According to HSE06 on r2SCAN+rVV10 geometries, the 8-cation-layer unsupported (112) slab of anatase TiO$_2$ (space group I41/amd) (bare surfaces) (remark: not checked against measurements; these methods wrongly put other TiO2 phases below rutile) has an energy difference ΔE relative to the bulk tetragonal rutile (P42/mnm) phase of 106.5 meV per cation and a relative energy of the corresponding bulk phase (bulk rutile, P42/mnm, taken as zero) of -91.7 meV per cation.